Simulation summary

Mg2CdZn2Se5 (space group R3m), (11-20) surface, 6.2 Å film | HISS | theoretical bandgap: 3.34 eV
orthorhombic intermetallic NiIn2(010) surface (space group Fddd, no. 70), 4.7 Å film | r2SCAN | theoretical bandgap: 0.00 eV